DFT results

According to transition-state theory on RPBE with r2SCAN+rVV10's prefactor, a single Co adatom on Ag(100) (remark: the same calculation in r2SCAN+rVV10 missed its lab check on barriers; the prefactor is assumed, and may be tenfold off) has a site-exchange rate per path with a top-layer atom, 25 °C of 1.9e+07 s⁻¹, a site-exchange rate per path with a top-layer atom, 100 °C of 2.2e+08 s⁻¹, a site-exchange rate per path with a top-layer atom, 250 °C of 3.6e+09 s⁻¹ and a site-exchange rate per path with a top-layer atom, 400 °C of 1.7e+10 s⁻¹. According to harmonic transition-state theory on RPBE//rev-vdW-DF2, Nb(CH3)* dissociation to Nb* + CH3* on the Si-terminated (10-12) surface of NbSi2 with a precoverage of 9.8 Si per nm² (1.53 nm² cell) (remark: the surface itself rearranges) has a log10(k1/s⁻¹), forward step, T = 200 °C of 4.7, a log10(k1/s⁻¹), forward step, T = 300 °C of 5.9, a log10(k1/s⁻¹), forward step, T = 400 °C of 6.7 and a log10 kb (s⁻¹ per site, unit coverages) at 300 °C of 1.6. At the PW6B95-D3(BJ)//ωB97X-D3(BJ) level, the product complex of the gas-phase ligand exchange Ir(hfac)(CO)2 + BH3 → IrH(CO)2 + BH2OC(CF3)(CHC(CF3)(O)) (singlet; hfac: hexafluoroacetylacetonate) (remark: not checked against measurements) shows a H_rel (298 K, separated reactants as zero) of -80.8 kJ/mol. According to DFT-LDA, wurtzite GaN alloyed with Be and Sn at 8.33% and 8.33% of the cation sites, respectively (stress-free, one quasi-random Ga40Be4Sn4N48 cell, uniform polarization reversal through the layered hexagonal structure) (remark: not checked against measurements) has an energy barrier for polarization reversal of 426.2 meV per formula unit, a relative energy of the reversed state (initial state = 0, dopants not redistributed) of 0.0 meV per formula unit and a half of the polarisation reversal 2P_s along the c-axis of 136.1 μC cm⁻². At the HISS level, interstitial Ru in 4H-SiC (space group P63mc) (net spin 0 μB at charge 0 and 1 μB at charge -1) (remark: one charge is never the lowest (negative U); such values missed their lab check) shows a relaxation energy in charge state 0, from the equilibrium geometry of charge state -1 of 0.66 eV, a Huang–Rhys factor for lattice relaxation after the charge-state change -1 → 0, evaluated in charge state 0 of 21, an energy of the effective phonon mode at charge 0, 1D configuration coordinate for the 0/-1 transition of 29 meV, a relaxation energy in charge state -1, from the equilibrium geometry of charge state 0 of 0.83 eV, a Huang–Rhys factor for lattice relaxation after the charge-state change 0 → -1, evaluated in charge state -1 of 21 and an energy of the effective phonon mode at charge -1, 1D configuration coordinate for the 0/-1 transition of 36 meV. At the ωB97X-D3(BJ) level, the transition state for the gas-phase protolysis reaction SiHCl2OH + H2O → SiHCl(OH)2 + HCl (singlet path) shows a length of the developing hydrogen–chlorine bond of 1.85 angstrom and a forming-bond H-Cl Mayer BO of 0.27. At the r²SCAN level, a Ga atom (bonded to 4 O; 2.97 Å from the defect) at an O vacancy holding one H (charge +1; as H on metal; the missing O was bonded to 3 In and 1 Zn; nearest metals In at 2.0 Å, Zn at 2.0 Å, In at 2.3 Å, In at 2.4 Å and Ga at 3.2 Å) in a-InGaZnO (In:Ga:Zn = 2:1:1) (remark: not checked against measurements; a learned potential made the glass; without the cell's charged background, about 0.2 eV higher per unit of positive charge; with the core hole its sign may differ) shows an initial-state contribution to the Ga 1s binding energy shift from the average over Ga atoms in the defect-free film of 0.11 eV and an initial-state ΔBE(Ga 1s) vs. the same atom without the defect of 0.06 eV. At the r2SCAN on r2SCAN+rVV10 geometries level, a Mo atom (bonded to 6 F, and to O of the surface) of intact adsorbed MoF6 on bare hexagonal La2O3(0001) (coverage 0.83 per nm²) (remark: partly dissociated, with a bond stretched by over 18%; at best metastable, as a reacted form is lower; a bond of the surface opens) shows a Mo Bader charge (ground state) of 3.04 e. At the B3LYP-D4/C-PCM level, the second transition state in the aqueous cleavage of the Si-O bond of Si(CH3)(OH)2-OSi(OH)3 (a cluster model of a low-k organosilicate) by HF with H3PO4 (3 further explicit waters, etchant at 1 mol/L, its parts already together, associative path; at this point: Si-O breaks and H transfer) shows a Si–O distance to the leaving group of 1.925 angstrom and an imaginary frequency magnitude of 618 cm⁻¹. At the HSE level, a pair made of C substituting for O and Sr substituting for Hf in HfZrO4 (hafnium zirconate) (space group Pc, monoclinic) (polar orthorhombic phase, Hf and Zr in alternate (001) planes, charge +1, spin 1/2, on the O site with 2 Hf and 2 Zr at a mean 2.19 Å, about C1 symmetry, nucleus: C with 2 O at 1.38 to 1.39 Å, 1 Zr at 2.28 Å and 2 Hf at 2.36 to 2.75 Å, part of the defect and with the most spin) (remark: this charge is never the stable one) shows a smallest-magnitude principal component of the carbon-13 HFC tensor of 9.69 MHz, a ¹³C hyperfine principal value A2 (intermediate in magnitude) of 13.2 MHz, a ¹³C hyperfine principal value Azz (largest in magnitude) of 199 MHz and a core-polarization contribution to the ¹³C isotropic hyperfine coupling constant of -70.3 MHz. At the optB88-vdW//rev-vdW-DF2 level, the elementary step chd* → cyclo[CH2CHCHCHCHCH]* + H* on Ir(111) with coadsorbed PF3 at 2.9 per nm² (1.03 nm² cell, chd: 1,3-cyclohexadiene) (remark: the same calculation in rev-vdW-DF2 missed its lab check on clean surfaces' barriers) shows an activation energy (Ea) relative to the adsorbed reactant state of 0.70 eV and a ΔETS relative to the clean surface (gas-phase reference for both) of 0.29 eV. At the LAK on r2SCAN geometries level, an In atom (bonded to 5 O; 3.70 Å from the defect) at an O vacancy holding one H (charge -1; as H on metal; the missing O was bonded to 4 In; nearest metals In at 2.0 Å, In at 2.0 Å, In at 2.5 Å, In at 2.5 Å and Zn at 3.4 Å) in a-InGaZnO (In:Ga:Zn = 10:1:1) (remark: such values missed their lab check, which had only other elements; a learned potential made the glass; it may ionize in a larger cell; metals trap two of the electrons, and in HSE06 such forms are almost never as stable as charge +1) shows a ¹¹⁵In quadrupolar coupling constant C_Q of 146 MHz.